Simulation summary

indium-doped Si3Ge (P-4m2) with [In_Si] = 1.5×10²¹ cm⁻³ (4.17% of that sublattice), ordered alloy, periodic array of neutral dopants, site beside 2 Si and 2 Ge, at the undoped r2SCAN lattice, site symmetry mm2, no spin-orbit coupling by r2SCAN meta-GGA (remark: not checked against measurements; another form is close in energy, and other methods may prefer it) → Fermi level below the valence band edge (undoped host with as many holes in rigid bands) 0.430 eV, density of states at the Fermi level (undoped host with as many holes in rigid bands) 5.9e+21 per eV per cm³
gallium-doped Si3Ge (P-4m2) with [Ga_Ge] = 1.5×10²¹ cm⁻³ (12.5% of that sublattice), ordered alloy, neutral dopants in a periodic supercell, undoped r2SCAN lattice parameters, without SOC by HSE06 on r2SCAN geometries (remark: not checked against measurements) → Fermi level below the valence band edge (undoped host with as many holes in rigid bands) 0.423 eV, density of states at the Fermi level (undoped host with as many holes in rigid bands) 5.9e+21 per eV per cm³
GaAs (F-43m) with Be on 1.56% of the Ga sites (3.4×10²⁰ cm⁻³), periodic array of neutral dopants, at the undoped r2SCAN lattice, no spin-orbit coupling by TASK on r2SCAN geometries (remark: not checked against measurements) → Fermi level below the valence band edge 0.149 eV, Fermi level below the conduction band edge 1.699 eV
GaN:Zn (P63mc, [Zn] = 2.7×10²¹ cm⁻³, 6.25% of Ga sites), non-SOC calculation, ordered array of neutral impurities, host at its undoped r2SCAN lattice constants by LAK on r2SCAN geometries (remark: not checked against measurements) → Fermi level below the valence band edge (undoped host with as many holes in rigid bands) 0.266 eV, density of states at the Fermi level (undoped host with as many holes in rigid bands) 1.6e+22 per eV per cm³
indium-doped germanium (Fd-3m) with a substitutional dopant concentration of 3.4×10²⁰ cm⁻³ (0.781 at.%), neutral dopants in a periodic supercell, undoped r2SCAN lattice parameters, without SOC, CBM taken at L by LAK on r2SCAN geometries (remark: not checked against measurements) → Fermi level below the valence band edge 0.201 eV, Fermi level below the conduction band edge 0.893 eV
heavily doped InAs (F-43m) with 3.12% substitution of As by Si ([Si] = 5.6×10²⁰ cm⁻³), neutral dopants in a periodic supercell, lattice constants fixed at the undoped r2SCAN+rVV10 values, without SOC by LAK on r2SCAN geometries (remark: not checked against measurements) → Fermi level below the valence band edge (undoped host with as many holes in jellium) 0.175 eV
aluminum-doped Si3Ge (P-4m2) containing 3.8×10²⁰ cm⁻³ of substitutional Al_Si (1.04% of that sublattice), ordered alloy, periodic array of neutral dopants, site beside 2 Si and 2 Ge, at the undoped r2SCAN lattice, site symmetry mm2, no spin-orbit coupling by LAK on r2SCAN geometries (remark: not checked against measurements; another form is close in energy, and other methods may prefer it) → Fermi level below the valence band edge 0.171 eV, Fermi level below the conduction band edge 1.048 eV
Nb-doped 2H-WSe2 (P63/mmc) with 2% of W sites substituted (3.2×10²⁰ cm⁻³), periodically doped bulk layered solid, neutral dopants, cell held at the pristine r2SCAN+rVV10 size and shape, no spin-orbit interaction by TASK on r2SCAN+rVV10 geometries (remark: not checked against measurements) → Fermi level below the valence band edge (undoped host with as many holes in rigid bands) 0.210 eV, density of states at the Fermi level (undoped host with as many holes in rigid bands) 2.4e+21 per eV per cm³
4H-SiC (P63mc) with B on 2.78% of the Si sites (1.3×10²¹ cm⁻³), periodic array of neutral dopants, site beside 4 C (hexagonal), at the undoped r2SCAN lattice, site symmetry 3m, no spin-orbit coupling by HSE06 on r2SCAN geometries (remark: not checked against measurements; another form is close in energy, and other methods may prefer it) → Fermi level below the valence band edge (undoped host with as many holes in jellium) 0.228 eV
4H-SiC (space group P6₃mc) in which Al replaces 2.78% of the Si atoms (1.3×10²¹ cm⁻³), neutral impurity under periodic boundary conditions, hexagonal-layer site surrounded by 4 C, site-symmetry group 3m, cell held at the undoped r2SCAN lattice, without spin-orbit coupling by r2SCAN meta-GGA (remark: not checked against measurements; another form is close in energy, and other methods may prefer it) → Fermi level below the valence band edge 0.168 eV, Fermi level below the conduction band edge 2.737 eV
heavily doped SiGe (F-43m) with 1.56% substitution of Ge by In ([In] = 3.7×10²⁰ cm⁻³), ordered alloy, neutral dopants in a periodic supercell, undoped r2SCAN lattice parameters, without SOC by LAK on r2SCAN geometries (remark: not checked against measurements) → Fermi level below the valence band edge 0.176 eV, Fermi level below the conduction band edge 1.199 eV
boron-doped germanium (Fd-3m) with a substitutional dopant concentration of 3.4×10²⁰ cm⁻³ (0.781 at.%), neutral dopants in a periodic supercell, undoped r2SCAN lattice parameters, without SOC, CBM taken at L by r2SCAN meta-GGA (remark: not checked against measurements) → Fermi level below the valence band edge (undoped host with as many holes in rigid bands) 0.214 eV, density of states at the Fermi level (undoped host with as many holes in rigid bands) 2.6e+21 per eV per cm³
substitutional Si_(1−x)Al_x (Fd-3m, x = 3.12%, [Al] = 1.5×10²¹ cm⁻³), non-SOC calculation, ordered array of neutral impurities, host at its undoped r2SCAN lattice constants by TASK on r2SCAN geometries (remark: not checked against measurements) → Fermi level below the valence band edge (undoped host with as many holes in jellium) 0.444 eV
Ga-doped SiGe (F-43m, 6.25% of Ge sites substituted, 1.5×10²¹ cm⁻³), ordered alloy, neutral dopants in a periodic supercell, undoped r2SCAN lattice parameters, without SOC by HSE06 on r2SCAN geometries (remark: not checked against measurements) → Fermi level below the valence band edge (undoped host with as many holes in jellium) 0.450 eV
Si3Ge (P-4m2) with B on 2.08% of the Ge sites (2.5×10²⁰ cm⁻³), ordered alloy, periodic array of neutral dopants, at the undoped r2SCAN lattice, no spin-orbit coupling by r2SCAN meta-GGA (remark: not checked against measurements) → Fermi level below the valence band edge (undoped host with as many holes in jellium) 0.147 eV
As-doped 2H-MoS2 (P63/mmc) with 2.08% of S sites substituted (7.7×10²⁰ cm⁻³), periodically doped bulk layered solid, neutral dopants, cell held at the pristine r2SCAN+rVV10 size and shape, no spin-orbit interaction by r2SCAN on r2SCAN+rVV10 geometries (remark: not checked against measurements) → Fermi level below the valence band edge 0.361 eV, Fermi level below the conduction band edge 1.333 eV
2H-WS2 (P63/mmc) with As on 2.08% of the S sites (7.7×10²⁰ cm⁻³), bulk layered crystal, periodic array of neutral dopants, at the undoped r2SCAN+rVV10 lattice, no spin-orbit coupling by r2SCAN on r2SCAN+rVV10 geometries (remark: not checked against measurements) → Fermi level below the valence band edge (undoped host with as many holes in jellium) 0.423 eV
V-doped 2H-MoS2 (P63/mmc) with 2% of Mo sites substituted (3.7×10²⁰ cm⁻³), periodically doped bulk layered solid, neutral dopants, cell held at the pristine r2SCAN+rVV10 size and shape, no spin-orbit interaction by TASK on r2SCAN+rVV10 geometries (remark: not checked against measurements) → Fermi level below the valence band edge (undoped host with as many holes in rigid bands) 0.252 eV, density of states at the Fermi level (undoped host with as many holes in rigid bands) 2.2e+21 per eV per cm³
Al-substituted 3C-SiC (F-43m, 0.926% of the Si sublattice, dopant concentration 4.5×10²⁰ cm⁻³), non-SOC calculation, ordered array of neutral impurities, host at its undoped r2SCAN lattice constants by LAK on r2SCAN geometries (remark: not checked against measurements) → Fermi level below the valence band edge 0.058 eV, Fermi level below the conduction band edge 2.166 eV
P-doped 2H-WSe2 (P63/mmc) with 1.56% of Se sites substituted (5.0×10²⁰ cm⁻³), periodically doped bulk layered solid, neutral dopants, cell held at the pristine r2SCAN+rVV10 size and shape, no spin-orbit interaction by TASK on r2SCAN+rVV10 geometries (remark: not checked against measurements) → Fermi level below the valence band edge (undoped host with as many holes in rigid bands) 0.265 eV, density of states at the Fermi level (undoped host with as many holes in rigid bands) 4.3e+21 per eV per cm³
3C-SiC crystal (F-43m) with 3.0×10²¹ aluminum atoms per cubic centimeter incorporated on 6.25% of its silicon sites, non-SOC calculation, ordered array of neutral impurities, host at its undoped r2SCAN lattice constants by r2SCAN meta-GGA (remark: not checked against measurements) → Fermi level below the valence band edge (undoped host with as many holes in rigid bands) 0.263 eV, density of states at the Fermi level (undoped host with as many holes in rigid bands) 1.6e+22 per eV per cm³
heavily doped InAs (F-43m) with 3.12% substitution of As by Ge ([Ge] = 5.6×10²⁰ cm⁻³), neutral dopants in a periodic supercell, lattice constants fixed at the undoped r2SCAN+rVV10 values, without SOC by TASK on r2SCAN geometries (remark: not checked against measurements) → Fermi level below the valence band edge 0.171 eV, Fermi level below the conduction band edge 0.805 eV
4H-SiC (P63mc) with Ga on 1.56% of the Si sites (7.6×10²⁰ cm⁻³), periodic array of neutral dopants, site beside 4 C (hexagonal), at the undoped r2SCAN lattice, site symmetry 3m, no spin-orbit coupling by r2SCAN meta-GGA (remark: not checked against measurements; another form is close in energy, and other methods may prefer it) → Fermi level below the valence band edge (undoped host with as many holes in jellium) 0.134 eV
Ta-doped 2H-MoSe2 (P63/mmc) with 3.12% of Mo sites substituted (5.0×10²⁰ cm⁻³), periodically doped bulk layered solid, neutral dopants, cell held at the pristine r2SCAN+rVV10 size and shape, no spin-orbit interaction by TASK on r2SCAN+rVV10 geometries (remark: not checked against measurements; the sampled k-points may miss some valleys) → Fermi level below the valence band edge 0.217 eV, Fermi level below the conduction band edge 1.403 eV
heavily doped InAs (F-43m) with 3.12% substitution of In by Be ([Be] = 5.6×10²⁰ cm⁻³), neutral dopants in a periodic supercell, lattice constants fixed at the undoped r2SCAN+rVV10 values, without SOC by LAK on r2SCAN geometries (remark: not checked against measurements) → Fermi level below the valence band edge (undoped host with as many holes in rigid bands) 0.176 eV, density of states at the Fermi level (undoped host with as many holes in rigid bands) 4.9e+21 per eV per cm³
indium-doped germanium (Fd-3m) with a substitutional dopant concentration of 6.8×10²⁰ cm⁻³ (1.56 at.%), neutral dopants in a periodic supercell, undoped r2SCAN lattice parameters, without SOC, CBM taken at L by r2SCAN meta-GGA (remark: not checked against measurements) → Fermi level below the valence band edge (undoped host with as many holes in rigid bands) 0.328 eV, density of states at the Fermi level (undoped host with as many holes in rigid bands) 3.4e+21 per eV per cm³
Si-doped InAs (F-43m, 6.25% of As sites substituted, 1.1×10²¹ cm⁻³), neutral dopants in a periodic supercell, lattice constants fixed at the undoped r2SCAN+rVV10 values, without SOC by TASK on r2SCAN geometries (remark: not checked against measurements) → Fermi level below the valence band edge 0.265 eV, Fermi level below the conduction band edge 0.954 eV
SiGe (F-43m) with Tl on 3.12% of the Si sites (7.3×10²⁰ cm⁻³), ordered alloy, periodic array of neutral dopants, at the undoped r2SCAN lattice, no spin-orbit coupling by r2SCAN meta-GGA (remark: not checked against measurements) → Fermi level below the valence band edge 0.265 eV, Fermi level below the conduction band edge 0.884 eV
heavily doped GaAs (F-43m) with 1.56% substitution of Ga by Cd ([Cd] = 3.4×10²⁰ cm⁻³), non-SOC calculation, ordered array of neutral impurities, host at its undoped r2SCAN lattice constants by TASK on r2SCAN geometries (remark: not checked against measurements) → Fermi level below the valence band edge (undoped host with as many holes in rigid bands) 0.151 eV, density of states at the Fermi level (undoped host with as many holes in rigid bands) 3.5e+21 per eV per cm³
Si3Ge (P-4m2) with In on 6.25% of the Ge sites (7.5×10²⁰ cm⁻³), ordered alloy, periodic array of neutral dopants, at the undoped r2SCAN lattice, no spin-orbit coupling by TASK on r2SCAN geometries (remark: not checked against measurements) → Fermi level below the valence band edge 0.289 eV, Fermi level below the conduction band edge 0.935 eV
heavily doped InP (F-43m) with 3.12% substitution of In by Mg ([Mg] = 6.1×10²⁰ cm⁻³), neutral dopants in a periodic supercell, lattice constants fixed at the undoped r2SCAN+rVV10 values, without SOC by HSE06 on r2SCAN geometries (remark: not checked against measurements) → Fermi level below the valence band edge (undoped host with as many holes in rigid bands) 0.182 eV, density of states at the Fermi level (undoped host with as many holes in rigid bands) 5.1e+21 per eV per cm³
heavily doped InAs (F-43m) with 3.7% substitution of In by Mg ([Mg] = 6.6×10²⁰ cm⁻³), neutral dopants in a periodic supercell, lattice constants fixed at the undoped r2SCAN+rVV10 values, without SOC by HSE06 on r2SCAN geometries (remark: not checked against measurements) → Fermi level below the valence band edge (undoped host with as many holes in rigid bands) 0.212 eV, density of states at the Fermi level (undoped host with as many holes in rigid bands) 4.8e+21 per eV per cm³